Calculated properties

Compound	Case	Method	Remark	Result
gas-phase reaction AlCl3(NCMe) → AlCl3 + MeCN	NCMe: acetonitrile	a collision-limit estimate on r2SCAN-D4//PBE0-D3(BJ)	not checked against measurements	maximum possible log10 k∞ at 200 °C, k∞ in s⁻¹ 3.9; maximum possible log10 k∞ at 300 °C, k∞ in s⁻¹ 6.3; maximum possible log10 k∞ at 400 °C, k∞ in s⁻¹ 7.9
pyridine adsorbed on a free monolayer of MoS2, with one top S in 16 missing	associative (non-dissociative) adsorption at 0.72 nm⁻²	r2SCAN+rVV10	-	surface deformation energy 0.00 eV; adsorbate deformation energy 0.00 eV; adsorbate-surface interaction energy E_int at the adsorbed geometry -0.47 eV; non-local van der Waals contribution to the adsorption energy -0.32 eV
bimolecular oxidative-addition reaction between Ru(CO)3(g) and HI(g) producing RuHI(CO)3(g)	-	ωB97X-D3(BJ)	-	Hirshfeld charge of Ru in the first reactant 0.20 e; r(I-H) for the reacting bond of reactant 2 1.61 angstrom; Mayer bond index for the I-H bond that reacts in the second reactant 0.99; Hirshfeld partial charge on the I atom of the second reactant -0.06 e
MoH2(cyclo[CCHCHCHCH])Cp adsorbed on Mo(321)	-	optB88-vdW//rev-vdW-DF2	the same calculation in rev-vdW-DF2 missed its lab check; some starts fell apart, so it may be short-lived	energy of formation from Mo(s), CH4(g) and H2(g) 6.94 eV
low-density non-crystalline InGaZnO4 (mass density 4.75 g/cm³)	O atom (bonded to 3 In and 1 Ga; 2.87 Å from the defect) at interstitial H (charge +1; as a hydroxyl; nearest metals Zn at 2.5 Å, In at 2.6 Å, Zn at 2.6 Å, In at 2.8 Å and In at 3.0 Å)	DFT-r2SCAN	such values missed their lab check; a learned potential made the glass; the sign means little, as η is near 1	¹⁷O NMR quadrupolar coupling parameter C_Q 2.14 MHz; EFG asymmetry parameter η 0.96
clean RuAl(110) surface	F atom (bonded to W, and to Al of the surface; F-W 2.05 Å, F-surface Al 1.89 Å; one of 2 alike) of intact adsorbed WF6, coverage 1.00 × 10¹⁴ cm⁻²	PBEsol ΔSCF on r2SCAN+rVV10 geometries	not checked against measurements; partly dissociated, with a bond stretched by over 18%; at best metastable, as a reacted form is lower	chemical shift of the fluorine 1s binding energy relative to fluorine bonded to tungsten in WF6 vapour, corrected by adding the work function of the adsorbate-free surface -3.43 eV
amorphous Ga-Zn oxide (Ga:Zn = 1:2)	O atom (neighbours Ga at 1.85 Å (which has 3 O), Ga at 1.97 Å (6 O), Zn at 2.02 Å (4 O), Zn at 2.12 Å (4 O); 3.33 Å from the defect) at an O vacancy holding one H (charge 0; as H on metal; the missing O was bonded to 2 Ga and 1 Zn; nearest metals Zn at 1.9 Å, Ga at 2.0 Å, Ga at 2.0 Å, Zn at 2.5 Å and Ga at 3.3 Å)	DFT-r2SCAN	a learned potential made the glass; it may ionize in a larger cell; this form is never the stable one in HSE06	atomic s spin population ρs in the PAW sphere 0.005 electrons; l = 1 projected spin population in the atom's PAW augmentation sphere 0.044 electrons
single Pd atom on unsupported graphene with a six-carbon hole (one ring) functionalized with H, one per rim atom on all 6 rim atoms	-	rev-vdW-DF2 on r2SCAN+rVV10 geometries	the same calculation in r2SCAN+rVV10 missed its lab check	binding energy at the global-minimum site with respect to the free atom, positive if bound 1.53 eV; energy of the transition state for crossing the sheet, with the free atom as zero -0.72 eV; energy at the most stable site relative to an adatom on the pristine sheet -0.23 eV; ΔETS for passing through the sheet (ref. adatom on pristine sheet) 0.58 eV
conversion of surface-bound cyclo[C(CHCH)CCHCHCH] to cyclo[C(CCH)CCHCHCH] by O adatoms, with OH* as co-product, on Ir(211)	-	optB88-vdW//rev-vdW-DF2	the same calculation in rev-vdW-DF2 missed its lab check	ETS − EIS, with the reactants adsorbed separately as the initial state 1.93 eV
decomposition of surface-bound CH2CO to surface-bound CHCO and hydrogen adatom on Ni(111)	-	rev-vdW-DF2	not checked against measurements	ΔEr (each adsorbed species calculated separately) -0.42 eV
SiO2/Si3N4 stack	Si atom (bonded to 1 H at 1.46 Å, 1 O at 1.63 Å and 2 N at 1.69 to 1.82 Å; 0.7 Å into the amorphous Si3N4 from the interface) in a stack	HSE06 ΔSCF	atoms' shifts narrowly missed their lab check; one small model of the interface; the frozen core made Si's shifts 12% too large in test molecules	core-level shift (CLS) of Si 2p from its mean binding energy at interior sites of the amorphous Si3N4 0.01 eV
Ru_2 cluster on hydroxylated α-Al2O3(0001) with 15.3 bridging OH groups per nm²	most stable structure that is 3D or stands on the surface	r2SCAN+rVV10	-	minimum intra-cluster Ru-Ru bond length 2.14 angstrom; d_min(O_surf) 2.10 angstrom; sum of the Bader charges of the cluster atoms -0.05 e; sum of the Hirshfeld spin moments of the cluster atoms 4.0 μ_B; adhesion energy relative to the free cluster frozen in its supported geometry (positive = bound) 1.84 eV